{"compound": "InGa4P3As2", "space_group": "R3m", "method": "SevenNet-0+D3(BJ) (machine-learned potential)", "lowest zone-center optical phonon frequency (negative if imaginary) [cm^-1]": 38.53}
{"compound": "RuGe2", "space_group": "Pnnm", "method": "GGA-PBEsol", "lowest zone-center optical phonon frequency (negative if imaginary) [cm^-1]": -77.25}
{"compound": "ZrMo2S8", "space_group": "C2/m", "method": "r2SCAN+D3(BJ)", "lowest zone-center optical phonon frequency (negative if imaginary) [cm^-1]": 53.72}
{"compound": "MgZn2Sb2", "space_group": "P-3m1", "method": "SevenNet-l3i5 (machine-learned potential)", "lowest zone-center optical phonon frequency (negative if imaginary) [cm^-1]": 38.08}
{"compound": "ordered In0.25Ga0.25Al0.5Sb0.5As0.5", "space_group": "Cm", "system": "+2.4% uniaxial strain along [010]", "method": "PET-MAD-S 1.6 (machine-learned potential)", "lowest zone-center optical phonon frequency (negative if imaginary) [cm^-1]": 43.38}
{"compound": "Na2MgHgF6", "space_group": "R3", "method": "GGA-PBEsol", "lowest zone-center optical phonon frequency (negative if imaginary) [cm^-1]": 103.4, "average ε∞": 2.355, "static refractive index n(0) averaged over directions": 1.535, "ne − no": -0.003}
{"compound": "VNi5", "space_group": "P-62m", "method": "GGA-PBEsol", "lowest zone-center optical phonon frequency (negative if imaginary) [cm^-1]": 162.5}
{"compound": "ordered Ga0.25Al0.75As", "space_group": "Amm2", "method": "r²SCAN", "lowest zone-center optical phonon frequency (negative if imaginary) [cm^-1]": 69.90, "isotropic average of the lattice thermal conductivity tensor at 300 K [W/m·K]": 46.97, "isotopically pure lattice thermal conductivity κ_pure at 300 K, averaged over x, y and z [W/m·K]": 47.61}
{"compound": "Cu2AlBS4", "space_group": "I-4", "system": "+0.8% biaxial strain in the (001) plane", "method": "HISS", "lowest zone-center optical phonon frequency (negative if imaginary) [cm^-1]": 88.55}
{"compound": "CsRbH2S2", "space_group": "Pm", "system": "+1.5% biaxial strain in the (100) plane", "method": "HISS", "lowest zone-center optical phonon frequency (negative if imaginary) [cm^-1]": 33.40}
{"compound": "NaLiBe2Sb2", "space_group": "P-3m1", "system": "+3.6% uniaxial strain along [11-20]", "method": "HSE06", "lowest zone-center optical phonon frequency (negative if imaginary) [cm^-1]": 52.76}
{"compound": "Ti4HfRu", "space_group": "P4/mmm", "method": "HSE06", "lowest zone-center optical phonon frequency (negative if imaginary) [cm^-1]": 85.25}
{"compound": "FrCsAgInCl6", "space_group": "F-43m", "method": "r²SCAN", "lowest zone-center optical phonon frequency (negative if imaginary) [cm^-1]": 44.20, "average ε∞": 3.408, "static refractive index n(0) averaged over directions": 1.846, "ne − no": 0.000}
{"compound": "Sr2PtH4", "space_group": "I4/mmm", "method": "GGA-PBEsol", "lowest zone-center optical phonon frequency (negative if imaginary) [cm^-1]": 86.03, "static refractive index n(0) averaged over directions": 3.161}
{"compound": "Ca2OsO6", "space_group": "P-3", "method": "r²SCAN", "lowest zone-center optical phonon frequency (negative if imaginary) [cm^-1]": 101.5}
{"compound": "SO2Cl2", "space_group": "Fdd2", "system": "at 2 GPa", "method": "r2SCAN+D3(BJ)", "lowest zone-center optical phonon frequency (negative if imaginary) [cm^-1]": -48.23}
{"compound": "Cu3P", "space_group": "P6322", "method": "MACE-MPA-0 (machine-learned potential)", "lowest zone-center optical phonon frequency (negative if imaginary) [cm^-1]": -64.29}
{"compound": "laitakarite (Bi4Se3)", "method": "vdW-DF3-opt1", "lowest zone-center optical phonon frequency (negative if imaginary) [cm^-1]": 28.07}
{"compound": "IrPtGe", "space_group": "F-43m", "method": "r²SCAN", "lowest zone-center optical phonon frequency (negative if imaginary) [cm^-1]": 165.7}
{"compound": "HfRh2Zn", "space_group": "P4/mmm", "method": "HSE06", "lowest zone-center optical phonon frequency (negative if imaginary) [cm^-1]": 127.7}
{"compound": "YLu2F3Br6", "space_group": "C2/m", "system": "-1% uniaxial strain along [001]", "method": "PET-OMAD-S+D3(BJ) (machine-learned potential)", "lowest zone-center optical phonon frequency (negative if imaginary) [cm^-1]": 30.84}
{"compound": "La2NiSb", "space_group": "Amm2", "system": "on the lattice of Sc2NiSb", "method": "r²SCAN", "lowest zone-center optical phonon frequency (negative if imaginary) [cm^-1]": 37.58}
{"compound": "Nb2FeMn", "space_group": "Fm-3m", "method": "MACE-MPA-0 (machine-learned potential)", "lowest zone-center optical phonon frequency (negative if imaginary) [cm^-1]": 184.0}
{"compound": "Na2ThBr2I4", "space_group": "C2/m", "method": "GGA-PBEsol", "lowest zone-center optical phonon frequency (negative if imaginary) [cm^-1]": 23.66, "average ε∞": 3.406, "static refractive index n(0) averaged over directions": 1.846}
{"compound": "NaGeCl3", "space_group": "R3c", "method": "GGA-PBEsol", "lowest zone-center optical phonon frequency (negative if imaginary) [cm^-1]": 44.74, "average ε∞": 3.421, "static refractive index n(0) averaged over directions": 1.850, "ne − no": -0.004}
{"compound": "cubic perovskite CsMgCl3", "method": "PBEsol+D3(BJ)", "lowest zone-center optical phonon frequency (negative if imaginary) [cm^-1]": 85.58}
{"compound": "Si7C", "space_group": "Pm", "system": "on the lattice of Ge7C", "method": "GFN1-xTB (tight binding)", "lowest zone-center optical phonon frequency (negative if imaginary) [cm^-1]": -139.3}
{"compound": "Cd3HgZn2Se6", "space_group": "P3m1", "method": "PET-OMat-S (machine-learned potential)", "lowest zone-center optical phonon frequency (negative if imaginary) [cm^-1]": 21.10, "isotropic average of the lattice thermal conductivity tensor at 300 K [W/m·K]": 1.907, "phonon thermal conductivity perpendicular to the c-axis at 300 K [W/m·K]": 2.111, "κL along the c axis at 300 K [W/m·K]": 1.500, "isotopically pure lattice thermal conductivity κ_pure at 300 K, averaged over x, y and z [W/m·K]": 1.931}
{"compound": "In2Ag2SnSb", "space_group": "P4mm", "method": "HSE06", "lowest zone-center optical phonon frequency (negative if imaginary) [cm^-1]": 28.27}
{"compound": "TiFe4Pd", "space_group": "F-43m", "method": "GGA-PBEsol", "remark": "doubtful", "lowest zone-center optical phonon frequency (negative if imaginary) [cm^-1]": 157.7}
{"compound": "Nb2W2TiC5", "space_group": "P3m1", "method": "PET-OMat-S (machine-learned potential)", "lowest zone-center optical phonon frequency (negative if imaginary) [cm^-1]": 64.66}
{"compound": "MgSeO4", "space_group": "Pmn21", "method": "r²SCAN", "lowest zone-center optical phonon frequency (negative if imaginary) [cm^-1]": 123.6, "isotropic average of the lattice thermal conductivity tensor at 300 K [W/m·K]": 5.039, "isotopically pure lattice thermal conductivity κ_pure at 300 K, averaged over x, y and z [W/m·K]": 5.094}